| crystal | space group | case | theory | result |
|---|---|---|---|---|
| L12 VPd₃ | - | K replacing vanadium, 1 of 8 replaced | SevenNet-0 (machine-learned potential) | energy of substitution 1.55 eV |
| Pt₂AuCu | R-3m | - | PET-OMAD-S (machine-learned potential) | softest optical mode frequency at q = 0 (negative if unstable) 47.36 cm-1 |